- Y4C3 (I-43d): HSE06 with spin-orbit coupling where it matters, at 300 K m*_DOS,e (HSE06) 0.71 m_0